| Crystal | System | Method | Remark | Result |
|---|---|---|---|---|
| MoO$_2$Br$_2$* → MoO$_2$Br* + Br* on Mo(110) already carrying 23.2 × 10¹⁴ B adatoms/cm² | simulation cell of 1.12 nm² in the surface plane | harmonic transition-state theory on r²SCAN+rVV10//rev-vdW-DF2 | the same calculation in rev-vdW-DF2 missed its lab check on clean surfaces' barriers; may be too fast, as any rise to the separated fragments isn't counted | log10 of the forward rate coefficient in s⁻¹ at 200 °C 9.4; log10 of the forward rate coefficient in s⁻¹ at 300 °C 9.9; log10 of the forward rate coefficient in s⁻¹ at 400 °C 10.3; log10 of the fraction of gas-phase collisions with the surface that lead to reaction at 300 °C -2.2 |
| step Rh(CH$_3$CH(CH$_2$)CH$_3$)* → Rh* + CH$_3$CH(CH$_2$)CH$_3$* on the Al/Rh-terminated RhAl(110) surface | - | harmonic transition-state theory on rev-vdW-DF2 | this method missed its lab check on barriers | log10 of the forward rate coefficient in s⁻¹ at 200 °C 3.0; log10 of the forward rate coefficient in s⁻¹ at 300 °C 4.6; log10 of the forward rate coefficient in s⁻¹ at 400 °C 5.8; log10 k$_b$ (s⁻¹ per site, unit coverages) at 300 °C 8.8 |
| reaction Al(N(CH3)2)(C2H5)* → Al(N(CH3)2)* + C2H5* on Al/Sc-terminated Al3Sc(111) | - | harmonic transition-state theory on r²SCAN+rVV10//rev-vdW-DF2 | the same calculation in rev-vdW-DF2 missed its lab check on barriers | log10 of the forward rate coefficient in s⁻¹ at 200 °C -0.5; log10 of the forward rate coefficient in s⁻¹ at 300 °C 1.9; log10 of the forward rate coefficient in s⁻¹ at 400 °C 3.6; log10 k$_b$ (s⁻¹ per site, unit coverages) at 300 °C 5.1 |
| reaction AlH(EtCp)* → Al(EtCp)* + H* on Al/Ir-terminated IrAl(110) | - | harmonic transition-state theory on rev-vdW-DF2 | this method missed its lab check on barriers; DFT didn't follow the whole path | log10 of the forward rate coefficient in s⁻¹ at 200 °C 6.2; log10 of the forward rate coefficient in s⁻¹ at 300 °C 7.3; log10 of the forward rate coefficient in s⁻¹ at 400 °C 8.2; log10 k$_b$ (s⁻¹ per site, unit coverages) at 300 °C 1.0 |
| Mo(HCl)(NH)Cl$_2$* → Mo(NH)Cl$_2$* + HCl* on the Mo/N-terminated β-Mo$_2$N(001) surface | - | harmonic transition-state theory on r²SCAN+rVV10//rev-vdW-DF2 | the same calculation in rev-vdW-DF2 missed its lab check on barriers | log10 of the forward rate coefficient in s⁻¹ at 200 °C 9.6; log10 of the forward rate coefficient in s⁻¹ at 300 °C 10.3; log10 of the forward rate coefficient in s⁻¹ at 400 °C 10.8; log10 k$_b$ (s⁻¹ per site, unit coverages) at 300 °C 8.4 |
| dissociation of SiH$_2$F$_2$* into SiHF$_2$* and H* on Si-terminated hexagonal MoSi$_2$(10$\bar{1}$1) | - | harmonic transition-state theory on rev-vdW-DF2 | this method missed its lab check on barriers; the saddle is mainly another motion than the bond's breaking | log10 of the forward rate coefficient in s⁻¹ at 200 °C 8.6; log10 of the forward rate coefficient in s⁻¹ at 300 °C 9.1; log10 of the forward rate coefficient in s⁻¹ at 400 °C 9.5; log10 of the fraction of gas-phase collisions with the surface that lead to reaction at 300 °C -4.0 |
| C$_2$H$_6$* → 2 CH$_3$* on Cu(111) | - | harmonic transition-state theory on optB88-vdW//rev-vdW-DF2 | the same calculation in rev-vdW-DF2 missed its lab check on barriers | log10 of the forward rate coefficient in s⁻¹ at 200 °C -18.1; log10 of the forward rate coefficient in s⁻¹ at 300 °C -12.9; log10 of the forward rate coefficient in s⁻¹ at 400 °C -9.3; log10 k$_b$ (s⁻¹ per site, unit coverages) at 300 °C -1.3; log10 of the fraction of gas-phase collisions with the surface that lead to reaction at 300 °C -24.4 |
| elementary step CH$_3$C(CH$_3$)NH* → CH$_3$C(CH$_3$)N* + H* at the Co/Si-terminated (100) surface of CoSi | - | harmonic transition-state theory on rev-vdW-DF2 | this method missed its lab check on barriers | log10 of the forward rate coefficient in s⁻¹ at 200 °C 4.1; log10 of the forward rate coefficient in s⁻¹ at 300 °C 5.9; log10 of the forward rate coefficient in s⁻¹ at 400 °C 7.2; log10 k$_b$ (s⁻¹ per site, unit coverages) at 300 °C 4.5; log10 of the fraction of gas-phase collisions with the surface that lead to reaction at 300 °C 0.0 |
| cyclo[CCHCHCHCH]* → cyclo[CCCHCHCH]* + H* on Al/Ni-terminated NiAl(110) | - | harmonic transition-state theory on r²SCAN+rVV10//rev-vdW-DF2 | the same calculation in rev-vdW-DF2 missed its lab check on barriers | log10 of the forward rate coefficient in s⁻¹ at 200 °C 6.7; log10 of the forward rate coefficient in s⁻¹ at 300 °C 7.9; log10 of the forward rate coefficient in s⁻¹ at 400 °C 8.7; log10 k$_b$ (s⁻¹ per site, unit coverages) at 300 °C 6.6 |
| adsorbed-state conversion of Ti(NH)Br into Ti(HBr)N on (100)-oriented TiN with nitrogen/titanium surface termination | - | harmonic transition-state theory on optB88-vdW//rev-vdW-DF2 | the same calculation in rev-vdW-DF2 missed its lab check on barriers | log10 of the forward rate coefficient in s⁻¹ at 200 °C -18.8; log10 of the forward rate coefficient in s⁻¹ at 300 °C -13.2; log10 of the forward rate coefficient in s⁻¹ at 400 °C -9.2; decadic logarithm of the backward rate coefficient in s⁻¹ at 300 °C 12.1 |
| the reaction TiCpCl2* → TiCpCl* + Cl* on Al-terminated γ-TiAl(110) | - | harmonic transition-state theory on rev-vdW-DF2 | this method missed its lab check on barriers | log10 of the forward rate coefficient in s⁻¹ at 200 °C 9.8; log10 of the forward rate coefficient in s⁻¹ at 300 °C 10.4; log10 of the forward rate coefficient in s⁻¹ at 400 °C 10.7; log10 k$_b$ (s⁻¹ per site, unit coverages) at 300 °C 11.3 |
| the reaction AlHCl* → AlH* + Cl* on Al/Co-terminated CoAl(110) | - | harmonic transition-state theory on optB88-vdW//rev-vdW-DF2 | the same calculation in rev-vdW-DF2 missed its lab check on barriers | log10 of the forward rate coefficient in s⁻¹ at 200 °C 2.1; log10 of the forward rate coefficient in s⁻¹ at 300 °C 3.9; log10 of the forward rate coefficient in s⁻¹ at 400 °C 5.1; log10 k$_b$ (s⁻¹ per site, unit coverages) at 300 °C 9.5 |